Computed values

Within PBEsol, SnSi3C4 (P-43m) (-0.5% uniaxial strain along [111]) is found to have an average volume per atom of 12 Å3/atom.